First-principles data

TiPbCSn (P3m1); rev-vdW-DF2; volumetric mass density 7.668 g/cm³; average nearest-neighbor distance ⟨dNN⟩ 2.413 angstrom; a 3.433 angstrom; unit-cell parameter c 16.38 angstrom; average Ti-site bond length (first coordination sphere) 2.953 angstrom
tetragonal Sr2RuHfO6 (I4/m); PBE; volumetric mass density 6.960 g/cm³; average nearest-neighbor distance ⟨dNN⟩ 2.138 angstrom; a 5.685 angstrom; unit-cell parameter c 8.131 angstrom; average Hf-site bond length (6 nearest neighbors) 2.065 angstrom
monoclinic Au3AlGa2S3Se3 (Cm); r2SCAN+D3(BJ); volumetric mass density 6.781 g/cm³; average nearest-neighbor distance ⟨dNN⟩ 2.377 angstrom; a 5.998 angstrom; unit-cell edge length b 10.55 angstrom; unit-cell parameter c 8.600 angstrom; interaxial angle β in the conventional cell 101.0 deg
TiMoS4 (P-6m2); r2SCAN+D3(BJ); volumetric mass density 4.086 g/cm³; average nearest-neighbor distance ⟨dNN⟩ 2.413 angstrom; a 3.243 angstrom; unit-cell parameter c 12.14 angstrom; average Ti-site bond length (6 nearest neighbors) 2.409 angstrom